DFT-PBEsol run on Sr2ZnO3 [Immm] finished: formation enthalpy = -2.2 eV/atom